How well do first-principles methods describe α-cristobalite AlPO4?

Density
- calculated, HSE: 2.14 g/cm³
- calculated, DFT-LDA: 2.359 g/cm³
- calculated, r²SCAN: 2.3 g/cm³
- calculated, GGA-PBEsol: 2.203 g/cm³
- calculated, GGA-PBE: 2.14 g/cm³
- calculated, r2SCAN+U: 2.3 g/cm³
- calculated, r2SCAN0: 2.27 g/cm³
- expt.: 2.28 g/cm³ (orthorhombic (pseudotetragonal), calculated from X-ray cell)